Computed values

| Compound | Symmetry | Theory | ΔHf [eV/atom] |
|---|---|---|---|
| B2 La1 Lu1 O6 | #148 | DFT (r2SCAN) | -3.3 |
| HfSi2 | Cmcm | DFT (r2SCAN) | -0.5 |